Simulation summary

Task: estimate the r2SCAN+rVV10 result for Ta$_{37}$Se$_{30}$ (Pm) (spin polarisation off).
Answer: formation enthalpy -0.65 eV atom⁻¹

Q: What does r2SCAN give for RbSc$_{15}$O$_4$ (P$\bar{3}$m1)?
A: The formation enthalpy is -1.22 eV atom⁻¹.

Task: estimate the r2SCAN+rVV10 result for Ag$_2$HfI$_2$Cl$_4$ (P$\bar{1}$).
Answer: modulus of rigidity (G) 9 GPa and elastic modulus (E) 22 GPa

Q: What does r2SCAN+U give for SrCaCo(PO$_4$)$_2$ (P$\bar{1}$)?
A: The formation enthalpy is -2.83 eV atom⁻¹.